{"compound": "Y4RuIr2", "space_group": "R-3m", "method": "DFT-PBEsol", "calculated bandgap energy [eV]": 0.00}
{"compound": "FeNiB2", "space_group": "P21/m", "method": "DFT-r2SCAN", "calculated bandgap energy [eV]": 0.00}
{"compound": "monoclinic Nb8V2Mo (100)", "space_group": "C2/m", "system": "film 7.5 angstroms in thickness", "method": "DFT-HSE06", "calculated bandgap energy [eV]": 0.00}
{"compound": "triclinic NbO2 (010)", "space_group": "P-1", "system": "film 8.6 angstroms in thickness", "experiment": "bulk NbO2 (I41/a): band gap 0.88 eV", "method": "DFT-HSE06", "remark": "doubtful", "calculated bandgap energy [eV]": 0.57}